{"formula": "amorphous InGaZnO4 (cooled at 3 K/ps)", "case": "O atom (bonded to 4 In and 1 Zn; 2.68 Å from the defect) at an O vacancy holding one H (charge -1; as H on metal; the missing O was bonded to 2 In and 1 Ga; nearest metals Ga at 1.7 Å, In at 1.8 Å, In at 2.2 Å, Ga at 3.3 Å and Zn at 3.5 Å)", "xc": "DFT (r2SCAN)", "remark": "not checked against measurements; a learned potential made the glass; it may ionize in a larger cell; metals trap two of the electrons, and in HSE06 such forms are almost never as stable as charge +1; without the cell's charged background, about 0.2 eV higher per unit of positive charge; with the core hole its sign may differ", "initial-state O 1s core-level binding energy shift relative to the O average in the defect-free film [eV]": -0.23, "O 1s BE shift (initial state only, same atom, defective minus pristine) [eV]": -0.30}